Crystal; Space group; System; Functional; Result
gamma-Ge₃N₄; -; -; PBEsol; cell volume per atom 10.0 Å³ per atom
ScTiCu2; P4/mmm; -2.4% biaxial strain in the (001) plane; MACE-MPA-0 (machine-learned potential); cell volume per atom 15.7 Å³ per atom
LiLaW2Se8; I-4; -; PET-OMat-S (machine-learned potential); cell volume per atom 27.8 Å³ per atom
antifluorite Li₂Te; -; -; PET-OMAD-S+D3(BJ) (machine-learned potential); "aggregate compressional wave velocity VP 3.907 km s⁻¹; transverse wave speed cT in a polycrystalline solid 2.154 km s⁻¹; Debye temperature ΘD from the average sound velocity 259.9 K"
monoclinic PtNi₃SiGe₃; Pm, monoclinic; (001) biaxial strain, ε = -2%; PBE; cell volume per atom 14.0 Å³ per atom
tetragonal LiHg₂Si₂; P4/mbm, tetragonal; -; PBE; ΔEf 0.21 eV atom⁻¹
orthorhombic ordered W₀.₇₅Mo₀.₂₅Se₂; Imm2, orthorhombic; -; rVV10; cell volume per atom 21.4 Å³ per atom
orthorhombic AgCuTa₂S₆; Cmmm, orthorhombic; -; optB88-vdW; cell volume per atom 19.9 Å³ per atom
Ca2FeO3Cl; -; sheet, +1% biaxial strain in its plane; PW91; "electronic density of states near the Fermi level (within about 0.2 eV) 0.258 states/eV per atom; DOS spin polarization near EF -66.92 %; maximum site-projected spin moment 3.613 μ_B"
In5As2Sb3; R3m; at 1 GPa; PET-OMAD-S (machine-learned potential); cell volume per atom 31.3 Å³ per atom
BiOCl; -; free-standing 2D crystal; HSE06@PBE; ionisation energy 8.03 eV
MnP-type WP; Pnma, orthorhombic; external pressure of 12 GPa; r2SCAN+SOC; electronic density of states near the Fermi level (within about 0.2 eV) 0.362 states/eV per atom